Crystal  Symmetry  System  Theory  Remark  Lowest optical phonon at the zone centre (negative if imaginary) [cm⁻¹]
rhombohedral CdMg2S2Se  R3m  at 4 GPa  r²SCAN  -  38.10
stannite copper zinc germanium sulfide  -  -  r²SCAN  -  82.54
monoclinic YScC  P2/m  +2.4% [010] uniaxial strain, lateral dimensions fixed  PET-OMat-S (machine-learned potential)  -  122.0
trigonal In3TeSeS  P3m1  -  SevenNet-l3i5 (machine-learned potential)  doubtful: it relaxed to a cell whose proportions differ from the given one's by over 8%  41.69